Calculated properties

- LiNaSe in No. 166: MACE-MPA-0 (machine-learned potential) lowest optical-branch frequency at the BZ center (negative for an imaginary mode) -53.28 cm-1
- BaPb2I6 in R-3m: optB88-vdW lowest optical-branch frequency at the BZ center (negative for an imaginary mode) 13.63 cm-1
- CaAuMgSi2 in I-4m2: HSE06 lowest optical-branch frequency at the BZ center (negative for an imaginary mode) 98.46 cm-1
- AgNi$_3$Ru$_2$ in No. 123: r²SCAN lowest optical-branch frequency at the BZ center (negative for an imaginary mode) 86.81 cm-1
- PdBaSe$_2$O$_6$ in No. 15: PBEsol lowest optical-branch frequency at the BZ center (negative for an imaginary mode) 30.43 cm-1, ε$_∞$ (isotropic average) 4.025, static refractive index n(0) averaged over directions 2.006
- IrPbRbH$_6$ in No. 216: r²SCAN lowest optical-branch frequency at the BZ center (negative for an imaginary mode) 30.89 cm-1
- MoBaSe$_4$ in No. 88: PBEsol lowest optical-branch frequency at the BZ center (negative for an imaginary mode) -29.88 cm-1
- Ti$_2$Hf$_2$P in No. 164: PBEsol lowest optical-branch frequency at the BZ center (negative for an imaginary mode) 86.37 cm-1